Simulation summary

Calculations on Pt (111)/polar orthorhombic hafnia-type ZrO₂ (110) with r2SCAN+rVV10 yield an interfacial separation of 2.12 Å.
With dielectric-dependent PBE0, we obtain for a-La₀.₈Si₀.₂O₀.₉₇N₀.₄₂ on a 4H-SiC substrate (remark: a learned potential made the glass) a calculated insulator band gap of 3.724 eV.
Calculations on the GaS/PbFI vdW heterojunction with r2SCAN+rVV10 yield an Eb of 10.85 meV Å⁻², an interlayer spacing of 3.641 Å and an interface dipole energy of 0.025 eV.
With r2SCAN+rVV10 with HSE06 band edges, we obtain for a film of BaAl₂Te₄ (100) on Bi₂O₂Se (112) a VBO (BaAl₂Te₄ − Bi₂O₂Se) of -0.16 eV.